Simulation summary

Crystal & Space group & Method & Result \\
\hline
Mg5In5Ga2 & C2/m & DFT (r2SCAN) & mean Bader charge (Mg) 1.41 e; mean Bader charge (In) -1.08 e; mean Bader charge (Ga) -0.83 e \\
Ba3O9SnTa2 & P-3m1 & DFT (r2SCAN) & mean Bader charge (Ba) 1.61 e; mean Bader charge (Sn) 1.48 e; mean Bader charge (Ta) 2.94 e; mean Bader charge (O) -1.35 e \\
BaBiO6Sr2 & P21/c & DFT (r2SCAN) & mean Bader charge (Ba) 1.57 e; mean Bader charge (Sr) 1.62 e; mean Bader charge (Bi) 2.58 e; mean Bader charge (O) -1.23 e \\
Pt6Si5 & P21/m & DFT (r2SCAN) & mean Bader charge (Pt) -1.11 e; mean Bader charge (Si) 1.33 e \\
AuAlSn & P4/nmm & DFT (r2SCAN) & mean Bader charge (Au) -2.18 e; mean Bader charge (Al) 1.87 e; mean Bader charge (Sn) 0.31 e \\
Br2Cl2Ru & Cmmm & r²SCAN+rVV10 & mean Bader charge (Ru) 1.19 e; mean Bader charge (Br) -0.20 e; mean Bader charge (Cl) -0.39 e \\
Ba3NbO6 & P1 & DFT (r2SCAN) & mean Bader charge (Ba) 1.57 e; mean Bader charge (Nb) 2.82 e; mean Bader charge (O) -1.26 e \\
IrRh3Zn & C2/m & DFT (r2SCAN) & mean Bader charge (Rh) -0.11 e; mean Bader charge (Ir) -0.15 e; mean Bader charge (Zn) 0.48 e \\
CuLuSrTe3 & Cmcm & r²SCAN+rVV10 & mean Bader charge (Sr) 1.49 e; mean Bader charge (Lu) 1.80 e; mean Bader charge (Cu) 0.14 e; mean Bader charge (Te) -1.15 e \\
Ti3CBi & Cmcm & DFT (r2SCAN) & mean Bader charge (Ti) 1.20 e; mean Bader charge (C) -2.25 e; mean Bader charge (Bi) -1.35 e \\
AuCa2Ga & Amm2 & DFT (r2SCAN) & mean Bader charge (Ca) 1.36 e; mean Bader charge (Au) -1.71 e; mean Bader charge (Ga) -1.01 e \\
AlGeF5 & Immm & DFT (r2SCAN) & mean Bader charge (Al) 2.65 e; mean Bader charge (Ge) 1.62 e; mean Bader charge (F) -0.85 e \\
AlTi2V & Fm-3m & DFT (r2SCAN) & mean Bader charge (Ti) 0.80 e; mean Bader charge (V) -0.42 e; mean Bader charge (Al) -1.18 e \\
CoTe4V & Pmn21 & r²SCAN+rVV10 & mean Bader charge (Co) 0.09 e; mean Bader charge (V) 1.13 e; mean Bader charge (Te) -0.30 e \\
Pt8Sb2Y & C2/m & DFT (r2SCAN) & mean Bader charge (Y) 1.95 e; mean Bader charge (Pt) -0.48 e; mean Bader charge (Sb) 0.95 e \\
Al13Mg16 & Cm & DFT (r2SCAN) & mean Bader charge (Mg) 1.39 e; mean Bader charge (Al) -1.71 e \\
GeNTe & Cm & r²SCAN+rVV10 & mean Bader charge (Ge) 0.36 e; mean Bader charge (N) -0.02 e; mean Bader charge (Te) -0.34 e \\
LaMgZn5 & Pnma & DFT (r2SCAN) & mean Bader charge (La) 1.32 e; mean Bader charge (Mg) 1.50 e; mean Bader charge (Zn) -0.56 e \\
MgPd2V & P4/mmm & DFT (r2SCAN) & mean Bader charge (Mg) 1.56 e; mean Bader charge (V) 1.04 e; mean Bader charge (Pd) -1.30 e \\
Co2O(PO4) & C2/c & r²SCAN+U & mean Bader charge (Co) 1.56 e; mean Bader charge (P) 3.90 e; mean Bader charge (O) -1.40 e \\
Br6Cu2Fe & C2/c & r²SCAN+U+rVV10 & mean Bader charge (Cu) 0.68 e; mean Bader charge (Fe) 1.41 e; mean Bader charge (Br) -0.46 e \\
Ca3Mg2 & P4/mbm & DFT (r2SCAN) & mean Bader charge (Ca) 1.15 e; mean Bader charge (Mg) -1.72 e \\
INiO6Sr & C2 & DFT (r2SCAN) & mean Bader charge (Sr) 1.72 e; mean Bader charge (Ni) 1.47 e; mean Bader charge (I) 3.61 e; mean Bader charge (O) -1.13 e \\
CuAgZn & P4/nmm & DFT (r2SCAN) & mean Bader charge (Cu) -0.11 e; mean Bader charge (Ag) -0.14 e; mean Bader charge (Zn) 0.24 e \\